DFT results

[r2SCAN ΔSCF on r2SCAN+rVV10 geometries] bare Mo(110), surface Mo atom (bonded to 10 Mo, and to 2 C of the adsorbate; level with the adsorbate-free surface's top heavy atom) beside the adsorbed product of the step Mo(CO)6 → Mo(CO)5* + CO*, coverage 0.89 per nm² (remark: its lab check passed, but had no case like this; the product may have lower forms): Mo 3d5/2 core-level binding energy (CLBE, Fermi-level reference, aligned to one measured peak) = 227.58 eV, XPS chemical shift of Mo 3d5/2 from the substrate component = -0.31 eV, Mo 3d5/2 initial-state shift vs. the substrate line = -0.27 eV, final-state contribution to the Mo 3d5/2 core-level shift relative to the substrate peak = -0.04 eV